DFT results

Ga2CS [R3m] ([0001] axis strained uniaxially by +2%) was studied in PBEsol, where its mean lateral strain ε_lat equals -0.239 %.